First-principles data

Calculations on tricarbonyl(trimethylenemethane)ruthenium adsorbed on a full inhibitor layer of imidazole (bound by imidazole → C3H3N2* + ½ H2; 6.1 per nm²) on bare Cu(111) (1.48 nm² cell, gas at 10 Pa) with transition-state theory on optB88-vdW//r2SCAN+rVV10 (remark: not checked against measurements; with estimated vibrations) yield a log10 of the equilibrium fractional coverage by the intact molecule, ignoring reactions (250 °C) of -9.0.